Simulation summary

When CrRuCl6 (R3) is calculated with rev-vdW-DF2, the volume per atom is 21.5 A^3/atom.
When a two-dimensional (2D) nanosheet of ZrSnSe3Te is calculated with r²SCAN+rVV10+SOC, the calculated E_gap is 0.00 eV.
We ran RPBE on rock-salt titanium monocarbide (Fm-3m) and found that its electronic density of states near the Fermi level (within about 0.2 eV) is 0.149 states/eV per atom.
We ran MACE-MPA-0 (machine-learned potential) on Li3TaSe2Te2 (Cm) and found that its volume per atom is 33.8 A^3/atom.